Task: estimate the r²SCAN result for cubic AcN (210) (space group #225).
Answer: surface energy 0.8 J/m2

Task: estimate the anisotropic Eliashberg theory in r2SCAN result for rhombohedral Mg$_3$B$_4$O (space group #166) (spin-orbit: if heavy).
Answer: superconducting temperature by anisotropic Eliashberg theory in r2SCAN, with any correction for spin-orbit coupling 37.4 K